Computed values

SiH4 adsorbed on fluorinated hexagonal La2O3(0001), with 15.0 F per nm², molecular adsorption, coverage 0.83 nm⁻²; r2SCAN+rVV10 (remark: one of several forms of this termination; the surface is metastable, as it has a lower form); min. d(H–La), adsorbate H to surface La 2.76 Å; maximum change in Si–H bond length upon adsorption 0.007 Å